Computed values

| crystal | functional | remark | stretched W-Cl bond length in the TS geometry (bond breaking) [angstrom] | length of the forming Cl-Si bond in the transition state [angstrom] | net Bader charge of the adsorbate at the transition state [e] | ZPVE correction to the forward barrier height [eV] |
|---|---|---|---|---|---|---|
| the reaction WOCl4* + Si* → WOCl3* + SiCl* on Si-terminated tetragonal WSi2(112) | rev-vdW-DF2 | the saddle has no imaginary mode on a rigid slab; the barrier may be far too high, as the path may not begin at the reactant's lowest pose | 2.50 | 2.37 | -1.38 | -0.01 |